| crystal | symmetry | method | spin-wave stiffness [meV Å²] | exchange constant A [pJ/m] |
|---|---|---|---|---|
| Sr4Ru3O10 | I4/mmm | r2SCAN | 102 | 1.1 |
| TiVCrFe | P4mm, No. 99 | r2SCAN | 2530 | 22 |
| cubic Laves phase HfCo2 | - | r2SCAN | 447 | 8.9 |